First-principles data

Task: estimate the r2SCAN+rVV10//rev-vdW-DF2 result for the reaction CCHCHCHC* → CHCHCHC* + C* on Al/Sc-terminated Al3Sc(111) (remark: not checked against measurements; an adsorbed atom has sunk below the surface).
Answer: reaction energy (each species adsorbed separately) -0.47 eV

Task: estimate the r2SCAN+rVV10 result for boron-site antimony ($\mathrm{Sb_{B}}$) in hexagonal BN.
Answer: distance from the Sb atom to its nearest neighbour, N (charge +2) 1.89 Å, displacement of the Sb atom from the lattice site (charge +2) 1.16 Å, distance from the Sb atom to its nearest neighbour, N (charge +1) 1.94 Å, displacement of the Sb atom from the lattice site (charge +1) 0.96 Å, distance from the Sb atom to its nearest neighbour, N (charge 0) 1.98 Å and displacement of the Sb atom from the lattice site (charge 0) 0.85 Å

Task: estimate the HSE06 ΔSCF on r2SCAN+rVV10 geometries result for a Si atom (bonded to N and 3 C; one of 2 alike) of intact adsorbed SiMe3(NHSiMe3) on hydroxylated monoclinic HfO2(-111), with 2.3 terminal OH and 2.3 bridging OH per nm² (coverage 0.76 per nm²) (remark: not checked against measurements).
Answer: core-level Si 2p3/2 binding-energy shift (relative to Si bonded to N and 3 C in gaseous SiMe3(NHSiMe3)) -0.03 eV

Q: What does CCSD(T)//ωB97X-D3(BJ) give for the gas-phase dissociative ionization e⁻ + BCl(OtBu) → B(OtBu)⁺ (as loosely held pieces) + Cl + 2 e⁻ (remark: not checked against measurements)?
A: The thermochemical threshold energy at 0 K is 11.31 eV.

Q: What does RPBE//rev-vdW-DF2 give for Mo(NH$_2$)F$_2$* → Mo(HF)(NH)F* on the Mo/N-terminated β-Mo$_2$N(001) surface (remark: this method puts whole depositions too far uphill)?
A: The reaction energy (each species adsorbed separately) is 1.23 eV.

Q: What does RPBE ΔSCF on r2SCAN+rVV10 geometries give for a Cl atom (bonded to Si) of intact adsorbed Si(nPr)Cl3 on uncovered (110) face of molybdenum (adsorbed at a surface density of 0.89 × 10¹⁴ per cm²) (remark: not checked against measurements; at best metastable, as a reacted form is lower; the hole is probably overscreened in this small cell; a charge-transfer final state, so the main line may lie higher)?
A: The core-level Cl 2p3/2 binding-energy shift (relative to Cl bonded to Si in gaseous Si(nPr)Cl3, after adding the adsorbate-free surface's work function) is -0.89 eV.

Q: What does LAK on r2SCAN geometries give for a Ga atom (bonded to 4 O at 1.80 to 1.89 Å) (the lower in coupling of 2 such) in amorphous InGaZnO4 of low density (4.75 g/cm³) (defect-free, quenched sample 8) (remark: such values missed their lab check; a learned potential made the glass)?
A: The quadrupole coupling C_Q of ⁷¹Ga is 19.7 MHz.

Task: estimate the HSE06 ΔSCF on r2SCAN+rVV10 geometries result for a C atom (bonded to 2 H, C and S) of intact adsorbed EtSH on clean ($\bar{1}$11)-oriented monoclinic ZrO$_2$ surface (adsorbed at a surface density of 0.75 × 10¹⁴ per cm²) (remark: not checked against measurements).
Answer: core-level C 1s binding-energy shift (relative to C bonded to 2 H, C and S in gaseous EtSH) -0.62 eV

Task: estimate the LAK + Landauer transport result for the hcp Ru(0001) / R-3m CaSi2(11-20) junction (bottom-to-top order, 32:3 surface-cell match, maximum strain 1.1%, 16° twist between close-packed rows of successive crystals) (remark: the same calculation in r2SCAN missed its lab check on sharp joins of pure metals; an idealized interface; sensitive to the cell, as the crystal has few channels; a lower structure may exist).
Answer: specific resistance 5.48 fΩ m², mean electron reflection probability (incident from the lower Ru) 93.2 %, mean electron reflection probability (incident from the upper CaSi2) 32.1 % and Landauer conductance per area 0.1143 ×10¹⁵ S/m²

Q: What does r2SCAN + T-matrix and Boltzmann transport give for an interstitial aluminum atom ($\mathrm{Al_{i}}$) in diamond cubic Si (N$_{defect}$ = 1e20 cm^-3, charge state +1, free-carrier scattering omitted) (remark: this method missed its lab check on dopants that give free carriers)?
A: The lattice thermal conductivity at 300 K (with only the defect's force-constant change, as if it had no mass) is 124 W/(m K).

Q: What does RPBE//rev-vdW-DF2 give for cyclo[C(C)CCHCHCHCH]_ad + O_ad → cyclo[C(C)CCCHCHCH]_ad + OH_ad on the (10$\bar{1}$5) surface of Ru?
A: The activation barrier from the separately adsorbed reactants is 1.92 eV.

Q: What does transition-state theory on ωB97M-V//r2SCAN+rVV10 give for the reaction Mo(CO)6 → MoC6O6(NH2)* (in which the surface's Si-N bond parts, with what it took from the surface in brackets) at a full inhibitor layer of benzenethiol (bound by PhSH + NH2* → C6H5S* + NH3; 3.4 per nm²) on amorphous Si$_3$N$_4$ with surface densities of 4.3 NH$_2$ and 4.3 NH per nm² (1.16 nm² surface unit cell, gas-phase pressure of 10 Pa) (remark: not checked against measurements; its edge-sharing tetrahedra may be unusually reactive; one patch of a glass that a learned potential made; the slab has a lower form; with estimated vibrations)?
A: The log10 of the net rate per site in s⁻¹, ignoring competing reactions (150 °C) is -32.9, the log10 of the net rate per site in s⁻¹, ignoring competing reactions (250 °C) is -26.7 and the log10 of the net rate per site in s⁻¹, ignoring competing reactions (350 °C) is -22.5.

Task: estimate the RPBE//rev-vdW-DF2 result for the reaction Ru(chd)(CO)* → Ru(chd)* + CO* on Ru/Si-terminated CsCl-type RuSi(110) (chd: 1,3-cyclohexadiene) (remark: this method puts whole depositions too far uphill).
Answer: reaction energy (each species adsorbed separately) 0.01 eV

Task: estimate the r2SCAN + spin-orbit coupling result for SrNiGe2 (Cmcm) (r2SCAN structure, axes c < a < b).
Answer: ballistic conductance per area (across the (001) plane) 0.676 ×10¹⁵ S/m², ballistic conductance per area (across the (100) plane) 0.547 ×10¹⁵ S/m², ballistic conductance per area (across the (010) plane) 0.368 ×10¹⁵ S/m², ballistic conductance per area (across the (110) plane) 0.543 ×10¹⁵ S/m², ballistic conductance per area (across the (101) plane) 0.607 ×10¹⁵ S/m² and ballistic conductance per area (across the (011) plane) 0.664 ×10¹⁵ S/m²

Task: estimate the r2SCAN+rVV10 result for the etch step *AuBr + *Br → AuBr2(g) (the Au is an adatom, and takes Br from the terrace) on Au(111) whose terrace holds 3.4 Br atoms per nm² (1.16 nm^2 surface supercell) (remark: not checked against measurements).
Answer: activation barrier 0.03 eV and reverse barrier (from the adsorbed products) 0.52 eV

Q: What does DFT (PBEsol) give for tetragonal (P42/nmc) HfO2 with Ca on 3.12% of the cation sites and compensating vacancies on 1.56% of the O sites (clamped to the polar phase's (001) plane at 0% biaxial strain, in its own lowest orientation, one quasi-random Hf31CaO63 cell) (remark: the same calculation in r2SCAN+rVV10 missed its lab check; linear only in small fields; functionals disagree widely)?
A: The mean static permittivity (at fixed strain) is 114.1, the static permittivity normal to the film (at fixed strain, with its fourfold axis in the film's plane) is 196.6, the lowest principal static permittivity (at fixed strain) is 20.3, the middle principal static permittivity (at fixed strain) is 86.0 and the highest principal static permittivity (at fixed strain) is 236.0.